With B3LYP-D4/C-PCM with no outer waters, we obtain for the aqueous species AlBr(H<sub>2</sub>O)<sub>5</sub>²⁺ (six-coordinate octahedral, total spin 0) a r(Al–Br) of 2.435 Å, a shortest aluminum–water bond length of 1.913 Å and a longest Al–water bond distance of 1.929 Å.